DFT results

Zr4AuZn (P4/mmm) was studied in DFT (r2SCAN), where its field gradient Vzz (Au) equals -21.2 ×10²¹ V/m², its field gradient's asymmetry (Au) equals 0.00, its quadrupole coupling size (Au) equals 280 MHz and its highest NQR line (Au) equals 140 MHz.
Rb2K4AuO (P1) was studied in DFT (r2SCAN), where its field gradient Vzz (Au) equals 2.38 ×10²¹ V/m², its field gradient's asymmetry (Au) equals 0.60, its quadrupole coupling size (Au) equals 31.5 MHz and its highest NQR line (Au) equals 16.7 MHz.
Within DFT (r2SCAN), Ca8Au2In intermetallic (#12) is found to have a field gradient Vzz (Au) of -5.54 ×10²¹ V/m², a field gradient's asymmetry (Au) of 0.46, a quadrupole coupling size (Au) of 73.3 MHz and a highest NQR line (Au) of 37.9 MHz.
Zr2OsPtSb2 (zirconium osmium platinum antimonide) (#122) was studied in DFT (r2SCAN), where its field gradient Vzz (Os) equals 1.11 ×10²¹ V/m² and its field gradient's asymmetry (Os) equals 0.00.
Ag4Au intermetallic (#12) was studied in DFT (r2SCAN), where its field gradient Vzz (Au) equals -5.53 ×10²¹ V/m², its field gradient's asymmetry (Au) equals 0.09, its quadrupole coupling size (Au) equals 73.2 MHz and its highest NQR line (Au) equals 36.6 MHz.
Within DFT (r2SCAN), Y5Ir2O12 (C2/m) is found to have a field gradient Vzz (Ir) of -16.3 ×10²¹ V/m², a field gradient's asymmetry (Ir) of 0.49, a quadrupole coupling size (Ir) of 323 MHz and a highest NQR line (Ir) of 168 MHz.
Within r2SCAN+rVV10, Pt2IrS6 (platinum iridium sulfide) (#12) is found to have a field gradient Vzz (Ir) of 17.3 ×10²¹ V/m², a field gradient's asymmetry (Ir) of 0.49, a quadrupole coupling size (Ir) of 342 MHz and a highest NQR line (Ir) of 177 MHz.
Within DFT (r2SCAN), Cu4AuZn intermetallic (#11) is found to have a field gradient Vzz (Au) of -5.29 ×10²¹ V/m², a field gradient's asymmetry (Au) of 0.43, a quadrupole coupling size (Au) of 70.0 MHz and a highest NQR line (Au) of 36.1 MHz.
Within DFT (r2SCAN), CaIrZnAl intermetallic (#12) is found to have a field gradient Vzz (Ir) of -4.76 ×10²¹ V/m² and a field gradient's asymmetry (Ir) of 0.03.
Within DFT (r2SCAN), HfNi2Ir intermetallic (#123) is found to have a field gradient Vzz (Ir) of -12.9 ×10²¹ V/m², a field gradient's asymmetry (Ir) of 0.00, a quadrupole coupling size (Ir) of 255 MHz and a highest NQR line (Ir) of 128 MHz.
Within DFT (r2SCAN), NbPt2Be intermetallic (#123) is found to have a field gradient Vzz (Nb) of -1.09 ×10²¹ V/m², a quadrupole coupling size (Nb) of 8.43 MHz, a highest NQR line (Nb) of 1.40 MHz, a field gradient Vzz (Pt) of -9.28 ×10²¹ V/m² and a field gradient's asymmetry (Pt) of 0.00.
Within DFT (r2SCAN), CaCe2RhPt2Pb3 (#38) is found to have a field gradient Vzz (Pt) of 41.3 ×10²¹ V/m² and a field gradient's asymmetry (Pt) of 0.21.
Within DFT (r2SCAN), Tl2HgNp3O12 (thallium mercury neptunium oxide) (#12) is found to have a field gradient Vzz (Hg) of -57.9 ×10²¹ V/m², a field gradient's asymmetry (Hg) of 0.08, a quadrupole coupling size (Hg) of 542 MHz and a highest NQR line (Hg) of 271 MHz.
Within DFT (r2SCAN), Sc4CoIr2Zn (R-3m) is found to have a field gradient Vzz (Ir) of -1.68 ×10²¹ V/m², a field gradient's asymmetry (Ir) of 0.00, a quadrupole coupling size (Ir) of 33.2 MHz and a highest NQR line (Ir) of 16.6 MHz.
Within DFT (r2SCAN), Th2OsAg intermetallic (#11) is found to have a field gradient Vzz (Os) of -25.1 ×10²¹ V/m², a field gradient's asymmetry (Os) of 0.28, a quadrupole coupling size (Os) of 522 MHz and a highest NQR line (Os) of 264 MHz.
Within DFT (r2SCAN), Ca2Au6Ge (Fm-3m) is found to have a field gradient Vzz (Au) of -14.6 ×10²¹ V/m², a field gradient's asymmetry (Au) of 0.00, a quadrupole coupling size (Au) of 193 MHz and a highest NQR line (Au) of 96.5 MHz.
Within DFT (r2SCAN), La3IrIn2 (Cmmm) is found to have a field gradient Vzz (Ir) of 22.8 ×10²¹ V/m², a field gradient's asymmetry (Ir) of 0.52, a quadrupole coupling size (Ir) of 450 MHz and a highest NQR line (Ir) of 235 MHz.
Within DFT (r2SCAN), Ba5PtAg intermetallic (#11) is found to have a field gradient Vzz (Pt) of -6.65 ×10²¹ V/m² and a field gradient's asymmetry (Pt) of 0.24.
Ba2Ir2Sn intermetallic (#15) was studied in DFT (r2SCAN), where its field gradient Vzz (Ir) equals 9.58 ×10²¹ V/m² and its field gradient's asymmetry (Ir) equals 0.45.
Within DFT (r2SCAN), Sr2CaGa2 (P4/mbm) is found to have a field gradient Vzz (Sr) of 5.73 ×10²¹ V/m², a field gradient's asymmetry (Sr) of 0.05, a quadrupole coupling size (Sr) of 42.2 MHz and a highest NQR line (Sr) of 7.04 MHz.
Within r2SCAN+U+rVV10, FeIrCl6 (iron iridium chloride) (#163) is found to have a field gradient Vzz (Ir) of 0.22 ×10²¹ V/m², a field gradient's asymmetry (Ir) of 0.00, a quadrupole coupling size (Ir) of 4.25 MHz and a highest NQR line (Ir) of 2.12 MHz.
Within DFT (r2SCAN), NiPt4Au (P4/mmm) is found to have a field gradient Vzz (Au) of -1.44 ×10²¹ V/m² and a field gradient's asymmetry (Au) of 0.00.
Ag5Au (P-62m) was studied in DFT (r2SCAN), where its field gradient Vzz (Au) equals 0.87 ×10²¹ V/m², its field gradient's asymmetry (Au) equals 0.00, its quadrupole coupling size (Au) equals 11.5 MHz and its highest NQR line (Au) equals 5.73 MHz.
BaAu2Zn3 intermetallic (#191) was studied in DFT (r2SCAN), where its field gradient Vzz (Au) equals -11.7 ×10²¹ V/m² and its field gradient's asymmetry (Au) equals 0.00.
Within r2SCAN+rVV10, BaAuCrTe3 (barium gold chromium telluride) (#11) is found to have a field gradient Vzz (Au) of 6.07 ×10²¹ V/m² and a field gradient's asymmetry (Au) of 0.21.
Within DFT (r2SCAN), FeRh4Pt intermetallic (#123) is found to have a field gradient Vzz (Pt) of 1.76 ×10²¹ V/m² and a field gradient's asymmetry (Pt) of 0.00.
BiHgCl3 (bismuth mercury chloride) (#2) was studied in r2SCAN+rVV10, where its field gradient Vzz (Hg) equals -26.6 ×10²¹ V/m² and its field gradient's asymmetry (Hg) equals 0.43.
Within DFT (r2SCAN), HfIr6Al5 (Immm) is found to have a field gradient Vzz (Hf) of 1.45 ×10²¹ V/m², a field gradient's asymmetry (Hf) of 0.76, a quadrupole coupling size (Hf) of 119 MHz and a highest NQR line (Hf) of 23.9 MHz.
Within r2SCAN+rVV10, ZnAu2Cl8 (zinc gold chloride) (#15) is found to have a field gradient Vzz (Au) of -4.06 ×10²¹ V/m² and a field gradient's asymmetry (Au) of 0.78.
Within DFT (r2SCAN), CrSb2 (chromium antimonide) (#2) is found to have a field gradient Vzz (Cr) of 1.70 ×10²¹ V/m², a field gradient's asymmetry (Cr) of 0.86, a quadrupole coupling size (Cr) of 6.17 MHz and a highest NQR line (Cr) of 3.44 MHz.
CaMgIrGe2 (I-4m2) was studied in DFT (r2SCAN), where its field gradient Vzz (Ir) equals -2.47 ×10²¹ V/m², its field gradient's asymmetry (Ir) equals 0.00, its quadrupole coupling size (Ir) equals 48.8 MHz and its highest NQR line (Ir) equals 24.4 MHz.
Within DFT (r2SCAN), HgZn3O4 (mercury zinc oxide) (#31) is found to have a field gradient Vzz (Hg) of 2.85 ×10²¹ V/m², a field gradient's asymmetry (Hg) of 0.21, a quadrupole coupling size (Hg) of 26.7 MHz and a highest NQR line (Hg) of 13.4 MHz.